r2SCAN with HSE06 band edges predicts that In_Pt in In6PtGe2O9 [Fm-3m, no. 225] (in the growth that favours it most) has a defect formation energy at mid-gap of 2.60 eV.
r2SCAN with HSE06 band edges gives Si_Sb in ScCa2SbO6 [P2_1/c, no. 14] (remark: further charges may be stable) a (0/-) level relative to the valence band maximum of 1.60 eV and a (0/-) level's depth below the conduction band minimum of 4.18 eV.